| Compound | Symmetry | Method | Formation energy [eV per atom] |
|---|---|---|---|
| Cs₂NiH₆ | #164 | r²SCAN+rVV10 | -0.2 |